Formula & Space group & System & Functional & Remark & Result \\
\hline
the transition state of the gas-phase ligand exchange Pt(CH3)2(cod) + Al(CH3)2Cl → Pt(CH3)(cod)Cl + Al(CH3)3 & - & singlet path; cod: 1,5-cyclooctadiene & ωB97X-D3(BJ) & - & Pt···C separation in the bond undergoing cleavage 2.79 Å; breaking-bond Pt-C MBO 0.21; Al···Cl separation in the bond undergoing cleavage 2.33 Å; breaking-bond Al-Cl MBO 0.58; interatomic distance R(Pt-Cl) of the incipient bond 2.43 Å; Mayer bond order of the forming Pt-Cl bond 0.45 \\
gaseous AlMe3(PH3) & - & name: trimethyl(phosphine)aluminium & binary-encounter-Bethe (BEB) theory on G0W0 levels//ωB97X-D3(BJ) & not checked against measurements & total electron impact ionisation cross-section at 10 eV 0.172 Å²; total electron impact ionisation cross-section at 12 eV 1.03 Å²; total electron impact ionisation cross-section at 15 eV 3.29 Å²; total electron impact ionisation cross-section at 20 eV 8.01 Å²; total electron impact ionisation cross-section at 30 eV 14.2 Å²; total electron impact ionisation cross-section at 50 eV 18.3 Å² \\
F/Si(100) at a coverage of 13.5 atoms/nm² (starting from the clean p(2×2) buckled-dimer surface) & - & one impact of a neutral 50 eV Ar atom, incidence along the normal, impact parameter b = 1.30 Å to F at height 0.8 Å above the top and b = 1.50 Å to F at height 0.6 Å above the top, aimed 0.1 Å from the highest Si atom, slab at 0 K, at maximum projectile force & r2SCAN molecular dynamics & one trajectory, not a mean & force F exerted on the projectile 82.0 eV/Å; distance r from the incident particle to the nearest Si atom 1.36 Å; E_kin of the projectile 10.06 eV \\
aqueous Si(NH2)3-NHBH2 + HF reaction (Si–N cleavage, SiBN cluster model) & - & 3 added explicit waters, c(etchant) = 1 mol/L, along the associative path & LC-ωPBE-D3(BJ)/SMD//B3LYP-D4 & this method missed its lab check; probably overstates the barrier, as another protonated group would leave first; ωB97M-V's Si-N barriers are far below those from measured etch rates & Gibbs free energy barrier at 25 °C (largest rise from the reactants or any preceding minimum) 91.1 kJ mol⁻¹; log10 of the pseudo-first-order Eyring rate constant per bond in s⁻¹ at 25 °C and 1 mol/L etchant -3.2 \\
reactant complex of the gas-phase insertion Ti(N(CH3)2)2Cl2 + SiCl2 → Ti(N(CH3)2)2(SiCl3)Cl & - & total electron spin 0 & PW6B95-D3(BJ)//ωB97X-D3(BJ) & not checked against measurements & enthalpy minus the summed enthalpies of the isolated reactants, all at 298 K -58.0 kJ mol⁻¹ \\
monoclinic HfO2 & P21/c & Si on Hf's site next to a vacancy of O, on the O site with 3 Hf neighbours at a mean 2.08 Å, net spin 0 μB at charge +2 and 1 μB at charge +1 & r2SCAN & one charge is never the lowest (negative U); such values missed their lab check & Franck–Condon relaxation energy in charge state +2 after a vertical transition from charge state +1 1.37 eV; mean number of phonons emitted (Huang–Rhys factor) on relaxing in charge state +2 from the charge +1 geometry 57; accepting-mode phonon energy ħΩ for charge state +2, along the +2/+1 configuration coordinate 20 meV; Franck–Condon relaxation energy in charge state +1 after a vertical transition from charge state +2 1.17 eV; mean number of phonons emitted (Huang–Rhys factor) on relaxing in charge state +1 from the charge +2 geometry 47; accepting-mode phonon energy ħΩ for charge state +1, along the +2/+1 configuration coordinate 20 meV \\
NbSi2 & P6222 & B at a vacancy trap on the Nb sublattice & RPBE on rescaled r2SCAN geometries & not checked against measurements & base-10 logarithm of the number of vacancies per host atom needed to bind half of the boron atoms at 100 °C -8.0; base-10 logarithm of the number of vacancies per host atom needed to bind half of the boron atoms at 400 °C -4.9; base-10 logarithm of the number of vacancies per host atom needed to bind half of the boron atoms at 800 °C -3.5 \\
NbC & Fm-3m & interstitial F (F_{i}), lowest-energy site, F kicks out C and occupies its site, F coordinated by 6 Nb and 4 C, host C displaced off-lattice & r2SCAN & - & closest F-Nb contact 2.30 Å; closest F-C contact 2.52 Å; distance from F to the nearest ideal C lattice site (vacant) 0.35 Å \\
ZnO & - & N–Li complex (NO–LiZn), spin-1/2 defect with charge -1 in a roughly C_3v configuration & HSE06 & - & net unpaired spin on all lithium atoms combined 0.04 electrons; net unpaired spin on all nitrogen atoms combined 0.84 electrons; net unpaired spin on all oxygen atoms combined 0.07 electrons; net unpaired spin on all zinc atoms combined 0.04 electrons \\
TiAlN2 & I41/amd & Rh substituting for Al (RhAl), chemically ordered alloy & r2SCAN & not checked against measurements & solution energy of Rh relative to bulk Rh and bulk Al 4.12 eV \\
Mo & Im-3m & kink in the [-111]-oriented step on the (211) surface, non-reconstructed (15 5 8) vicinal model, 8.1 Å between kinks, 10.6 Å terraces, Mo site with CN = 13 for r_cut = 3.25 Å & PBEsol & - & displacement Δz from the ideal bulk site along the outward normal of the vicinal surface 0.03 Å; mean bond-length relaxation (d − d_bulk)/d_bulk -0.7 %; centre of gravity of the occupied d states referenced to the Fermi energy -2.90 eV \\
amorphous InGaZnO_x (In/Ga/Zn molar ratio 1/4/1) & - & O atom (neighbours Ga at 1.81 Å (which has 4 O), Zn at 1.98 Å (4 O), In at 2.08 Å (5 O)), pristine, quenched model 4, 1 eV broadening, energies calibrated against the measured ZnO peak & LAK with a full core hole on r2SCAN geometries & such values missed their lab check; a learned potential made the glass & leading-edge position of the O K-edge XAS at σ_abs = 0.25 Mb 531.87 eV; spectral centroid Ec of the oxygen K-edge absorption in the range 528 to 548 eV 538.75 eV; energy of the 1st of 3 peaks in the oxygen K-edge X-ray absorption spectrum 533.3 eV; E_peak (O K-edge XAS, 2nd of 3 peaks) 538.6 eV; O K-edge photoabsorption peak location (no. 3 of 3) 544.1 eV \\
amorphous InGaZnO_x (In/Ga/Zn molar ratio 2/3/1) & - & O atom (bonded to 1 In and 3 Ga; 3.41 Å from the defect) at an O vacancy (charge +2; the missing O was bonded to 1 In and 2 Ga; nearest metals Ga at 1.9 Å, Ga at 2.3 Å, In at 2.5 Å, In at 3.0 Å and Ga at 3.2 Å) & HSE06 on r2SCAN geometries & such values missed their lab check; a learned potential made the glass & nuclear quadrupole coupling constant C_Q of ¹⁷O 3.97 MHz \\
SnS2 & P-3m1 & 1T phase, slip plane (0001), shear direction [-1100], remaining stresses relaxed to zero & r2SCAN+rVV10 & the indices depend on the axes' setting, which may be turned 180° about c from the usual one & lowest Christoffel eigenvalue ρv² over all propagation directions at 10.5% shear strain -0.4 GPa \\
monoclinic ZrO2 & P21/c & Ti on Zr's site next to a vacancy of O, in its lowest form at each charge & DD-r2SCAN & the supercell may bias an open shell's anisotropy; not checked against measurements & lowest eigenvalue of the elastic dipole tensor in charge state +1, with the Fermi level at the VBM (positive for lattice expansion) -10.4 eV; intermediate principal component of the defect elastic dipole in charge state +1, Fermi energy at the valence-band maximum, positive for a defect that expands the host -3.5 eV; most positive principal value of the elastic dipole tensor for charge state +1, Fermi level pinned at the VBM (positive for an expansive defect) -2.0 eV \\
the reaction CH3CCHCCH2* → CH2CCHCCH2* + H* on Al-terminated RuAl(100) precovered with 7.4 Al per nm² & - & 1.07 nm² cell & RPBE//rev-vdW-DF2 & - & Ea from the adsorbed reactant 1.56 eV; reverse activation barrier from the separately adsorbed products 1.17 eV; transition-state destabilization relative to the clean surface, both energies referenced to the gas (positive = less stable) 0.10 eV \\
W on Ga's site with added H near the interface of amorphous Al2O3 on β-Ga2O3(-201) & - & 0.3 Å deep, β-Ga2O3 side of interface 1 & r2SCAN & one site in one model; the passivant doesn't stay bonded at the defect; not checked against measurements & binding energy of H relative to a free H atom (positive if bound), charge state +3 before and after binding 2.33 eV; binding energy of H relative to a free H atom (positive if bound), charge state +2 before and after binding 1.60 eV; binding energy (positive if bound) relative to a free H atom (Fermi level at the VBM of β-Ga2O3) 4.23 eV; binding energy (positive if bound) relative to a free H atom (Fermi level at mid-gap of β-Ga2O3) 2.72 eV \\
Si on Hf's site near the interface of monoclinic HfO2(001) on amorphous SiO2 & - & in monoclinic HfO2, 0.4 Å from interface 2, at a 7-O coordinated site & HISS & one site in one model; a metastable level in HSE06; includes a wider rearrangement of the stack; the same calculation in HSE06 missed its lab check & defect level (+1/0) measured from the valence band edge of monoclinic HfO2 1.50 eV; defect level (0/-1) measured from the valence band edge of monoclinic HfO2 6.14 eV \\
a-GaZnO (Ga:Zn = 5:1) & - & Ga atom (neighbours O at 1.83, 1.85 and 1.86 Å; H at 1.56 Å; nearest metal Ga at 2.87 Å; 1.56 Å from the defect) at an O vacancy holding one H (charge +1; as H on metal; the missing O was bonded to 2 Ga and 1 Zn; nearest metals Ga at 1.6 Å, Zn at 2.3 Å, Ga at 2.8 Å, Ga at 2.8 Å and Ga at 3.2 Å) & LAK ΔSCF on r2SCAN geometries & not checked against measurements; a learned potential made the glass; without the cell's charged background, about 0.2 eV higher per unit of positive charge & Ga 2p XPS binding energy shift vs. the mean over Ga atoms in the defect-free film -0.24 eV \\
amorphous InGaZnO_x (In/Ga/Zn molar ratio 1/3/2) & - & In atom (bonded to 6 O; to 5 O without the defect; 2.75 Å from the defect) at interstitial H (charge -1; as a hydroxyl; nearest metals Ga at 2.4 Å, Ga at 2.7 Å, Ga at 2.7 Å, In at 2.7 Å and In at 2.8 Å) & r2SCAN & not checked against measurements; a learned potential made the glass; metals trap two of the electrons, and in HSE06 such forms are almost never as stable as charge +1; without the cell's charged background, about 0.2 eV higher per unit of positive charge; with the core hole its sign may differ & initial-state In 1s core-level binding energy shift relative to the In average in the defect-free film 0.23 eV; ΔEB(In 1s, initial state) with respect to the same site in the defect-free cell -0.08 eV \\
a-InZnO (In:Zn = 1:3) & - & O atom (bonded to 1 In and 3 Zn; 3.12 Å from the defect) at an O vacancy with one H 3.4 Å away (charge -1; as H on metal; the missing O was bonded to 4 Zn; the metals nearest to the vacant site are In at 1.8 Å, Zn at 1.9 Å, Zn at 1.9 Å, Zn at 2.7 Å and Zn at 3.1 Å) & r2SCAN & not checked against measurements; a learned potential made the glass; it may ionize in a larger cell; metals trap two of the electrons, and in HSE06 such forms are almost never as stable as charge +1; without the cell's charged background, about 0.2 eV higher per unit of positive charge; with the core hole its sign may differ & initial-state O 1s core-level binding energy shift relative to the O average in the defect-free film 0.28 eV; ΔEB(O 1s, initial state) with respect to the same site in the defect-free cell -0.16 eV \\
α-cristobalite SiO2(101) with 4.9 single silanols per nm² & - & etch step (*O)SiF3 + HF(g) + MeOH(g) → *OH + CH3OH(g) + SiF4(g) (HF breaking the last Si-O back bond, with MeOH as the proton's relay; once the site has reacted with 2 HF), 1.63 nm² cell & RPBE//r2SCAN+rVV10 & r2SCAN+rVV10 missed its lab check on barriers; the saddle may be that of another motion & activation energy from the adsorbed state 1.11 eV; transition state energy ETS referenced to the free reactants 0.79 eV; backward activation energy Ea,b (adsorbed products as reference) 1.35 eV; overall activation barrier including desorption (largest uphill energy difference from any state to a later one) 1.11 eV \\
the gas-phase ion-pair formation e⁻ + GaMe2(NMe2) → GaMe2⁻ + NMe2⁺ (rearranged) + e⁻ & - & - & PBE0-D3(BJ)//ωB97X-D3(BJ) & not checked against measurements & thermochemical threshold at 0 K 8.27 eV \\
reaction of adsorbed Hf(NH)Cl4 to give adsorbed Hf(HCl)NCl3 on a slab of HfN(100) terminated by Hf/N & - & - & RPBE//rev-vdW-DF2 & a lower path, on which other bonds change too, may exist; only an estimate, as no saddle converged & Ea from the adsorbed reactant 3.13 eV \\
Hf0.5Zr0.5O2/SiO2 on Si(001) & - & O vacancy (charge +2; 2.8 Å into the amorphous Hf0.5Zr0.5O2 from the SiO2/Hf0.5Zr0.5O2 interface nearest the channel's lower face; nearest its centre are O at 0.2 Å, Zr at 2.1 Å and Hf at 2.2 Å) in a stack & PBEsol on HSE06 geometries & atoms' shifts narrowly missed their lab check; one small model of the interface; atoms move off their sites; the defect has rebonded away from its first site & change in initial-state O 1s binding energy caused by the defect at one atom 2.6 Å from its centre 0.13 eV; change in initial-state O 1s binding energy caused by the defect at one atom 2.7 Å from its centre 0.73 eV; change in initial-state O 1s binding energy caused by the defect at one atom 2.8 Å from its centre 0.29 eV; change in initial-state O 1s binding energy caused by the defect at one atom 2.9 Å from its centre 0.20 eV; change in initial-state O 1s binding energy caused by the defect at one atom 3.2 Å from its centre 0.49 eV; change in initial-state O 1s binding energy caused by the defect at one atom 3.3 Å from its centre 0.55 eV \\
AlN(0001), with three F for every four top Al atoms & - & surface Al atom (bonded to F and 3 N; 1.7 Å below the adsorbate-free surface's top heavy atom) beside intact adsorbed InMe3, coverage 1.00 per nm² & HSE06 ΔSCF on r2SCAN+rVV10 geometries & its lab check passed, but had no case like this; the slab has an unscreened polarization field; partly dissociated, with a bond stretched by over 18%; the slab's own field lowers the top's lines by roughly 0.55 eV against the substrate's; at best metastable, as a reacted form is lower; a bond of the surface opens & XPS chemical shift of Al 2p3/2 from the substrate component -0.48 eV \\
interstitial Co in amorphous HfAl2O5 & - & q = -1 e, Fermi level in mid-gap, arithmetic mean over the global-minimum sites of the cells & PBEsol on r2SCAN geometries & not checked against measurements; a learned potential made the glass; the glass settled further in some cells; an electronic state is unsure & dissolution energy relative to bulk Co 4.45 eV; incorporation energy relative to an isolated Co atom -1.37 eV \\
an Al vacancy near the interface of pseudomorphic Al0.5Ga0.5N on GaN(0001) & - & 1.6 Å into the Al0.5Ga0.5N from interface 1, the Ga face, (0001), of GaN against Al0.5Ga0.5N, at a site bonded to 4 N & HSE06 & one site in one model; this method missed its lab check & vertical trap level above EV of GaN, charge state 0 → -1 2.01 eV; energy gained by relaxing the defect in charge state -1 from the geometry of charge state 0 0.65 eV; vertical trap level above EV of GaN, charge state -1 → 0 0.82 eV; energy gained by relaxing the defect in charge state 0 from the geometry of charge state -1 0.54 eV; ΔQ (0/-1) 2.0 amu^½ Å \\
six-coordinate site of α-AlF3(01-12) & - & reaction Al(PMe3)2* + 3 F* → Al vacancy + AlF3(PMe3)2(g) at a top Al atom (originally bonded to 6 F), simulation cell with a 1.92 nm² cross-section parallel to the surface & HSE06-D3(BJ)//r2SCAN+rVV10 & not checked against measurements; a state may be metastable & energy cost of releasing the etch product from the surface into the gas phase 4.18 eV \\
a-GaZnO (Ga:Zn = 1:1) & - & O atom (bonded to 2 Ga and 2 Zn; 3.21 Å from the defect) at an O vacancy (charge 0; the missing O was bonded to 1 Ga and 3 Zn; nearest metals Zn at 1.6 Å, Zn at 1.6 Å, Zn at 1.9 Å, Ga at 2.2 Å and Ga at 3.2 Å) & HSE06 on r2SCAN geometries & such values missed their lab check; a learned potential made the glass & nuclear quadrupole coupling constant C_Q of ¹⁷O 1.50 MHz \\
seventh transition state in the aqueous oxidation of the Si-Sn bond of SiF3-SnH3 (a cluster model of SiGeSn) by HO2⁻ & - & 3 further explicit waters, etchant at 1 mol/L, multistep oxidation; at this point: Sn-O forms, Si-Sn breaks, O-O breaks and 3 H transfers & B3LYP-D4/C-PCM & - & Si–Sn distance to the leaving group 2.729 Å; abs(ν_imag) 408 cm^-1 \\
amorphous In-Ga-Zn oxide (In:Ga:Zn = 3:1:1) & - & In atom (neighbours O at 2.04, 2.05, 2.09, 2.10 and 2.45 Å; nearest metal Ga at 2.92 Å; 2.27 Å from the defect) at an O vacancy (charge +2; the missing O was bonded to 2 In and 1 Ga; nearest metals Ga at 1.7 Å, In at 2.1 Å, In at 2.3 Å, In at 3.2 Å and Ga at 3.3 Å) & LAK ΔSCF on r2SCAN geometries & not checked against measurements; a learned potential made the glass; without the cell's charged background, about 0.2 eV higher per unit of positive charge & In 3d XPS binding energy shift vs. the mean over In atoms in the defect-free film 0.35 eV \\